First-principles data

crystal; symmetry; system; functional; remark; formation energy E_f [eV]
fluorite-type Al₂Cu; -; neutral Al antisite on the Cu site (Al_Cu), Al-rich case, periodic cell with 24 atoms; DFT-PBEsol; -; 0.78
LiCrSSe; R3m; neutral S vacancy, 28-atom cell, from the pure elements; RPBE; doubtful: it includes the strain energy of another functional's geometry; 2.81
monoclinic Pb₄SnS₂Te₃; C2/m, monoclinic; neutral Sn antisite on the Te site (Sn_Te) (site 1 of 2), 30-atom supercell, referenced to the pure elements; DFT-PBEsol; doubtful: the cell's symmetry or starting geometry may have kept it from a lower structure; 1.93
trigonal Hf₄S₂Se₃Te₃; P3m1, trigonal; neutral Se vacancy (V_Se) (site 2 of 3), 36-atom supercell, referenced to the pure elements; optB88-vdW; doubtful: it includes the strain energy of another functional's geometry; 3.80
trigonal InAlPSb; P3m1, trigonal; neutral In antisite on the Al site (In_Al), 36-atom supercell, referenced to the pure elements; PET-OMat-S (machine-learned potential); -; 0.46
rhombohedral KCd₄P₃; R3̄m, rhombohedral; neutral P antisite on the Cd site (P_Cd) (3-fold site), (0001) biaxial strain ε = -3%, 32-atom cell, relative to the pure elements; r2SCAN+D3(BJ); doubtful: it includes the strain energy of another functional's geometry; 1.65
orthorhombic TaNbN₂; Imm2, orthorhombic; neutral Ta vacancy (V_Ta), 32-atom supercell, referenced to the pure elements; SevenNet-l3i5 (machine-learned potential); -; 3.46
rhombohedral Sc₂GaAlO₆; R3, rhombohedral; neutral Sc vacancy (V_Sc) (site 2 of 2), 40-atom supercell, referenced to the pure elements; r2SCAN+D3(BJ); -; 13.64